First-principles data

compound	symmetry	functional	remark	mean Au-site bond distance (CN = 2) [angstrom]
ordered CsRbAuP₀.₅As₀.₅	Pm	DFT-r2SCAN	-	2.449
AuAgAl₂O₄	P-6m2	DFT-r2SCAN	doubtful	2.117